We ran HSE on Oᵢ-Y_Al in alpha-Al₂O₃ (R-3c) (charge -1, spin 1/2, about C1 symmetry, nucleus: Al with 7 O at 1.85 to 2.13 Å, 2.0 Å from the atom with the most spin) (remark: this charge is never the stable one; the isotropic part lacks core polarization) and found that its smallest-magnitude principal value of the ²⁷Al hyperfine tensor is -26.8 MHz, its principal ²⁷Al hyperfine coupling of second-largest magnitude is -28.1 MHz and its principal ²⁷Al hyperfine coupling of largest magnitude is -29.9 MHz. We ran HSE on S on N's site next to Si on Al's site in wurtzite AlN (P63mc) (charge +1, spin 1/2, about Cs symmetry, nucleus: Al with 4 N at 1.87 to 1.90 Å, 4.94 Å from the atom with the most spin, mean of 2 alike) (remark: the isotropic part lacks core polarization) and found that its smallest-magnitude principal value of the ²⁷Al hyperfine tensor is 21.6 MHz, its principal ²⁷Al hyperfine coupling of second-largest magnitude is 21.7 MHz and its principal ²⁷Al hyperfine coupling of largest magnitude is 25.1 MHz.